Pd₆SiSb in Pmc2₁ by r²SCAN => crystal density 10.32 g/cc, ΔE vs. competing phases 56 meV atom⁻¹, atomization energy per atom 4.44 eV per atom, D(EF) 0.37 per eV per atom